DFT-PBEsol gives IrNiGeSi in Pmm2 (remark: without LO-TO splitting) a highest Γ-point phonon frequency of 339 cm-1.
DFT-PBEsol gives the (010) surface of WMoSi4 in Cmmm (11.7 Å film) an average DOS within approximately ±0.2 eV of the Fermi level of 0.398 states/eV per atom.
DFT-r2SCAN gives a (11-20)-oriented slab of TaN (tantalum mononitride) (about 7 Å thick, with Mo for the outermost Ta) a calculated band-gap energy of 0.00 eV.
r2SCAN+D4 gives hexagonal RbKBa6 in P-6m2, no. 187 an average DOS within approximately ±0.4 eV of the Fermi level of 1.530 states/eV per atom.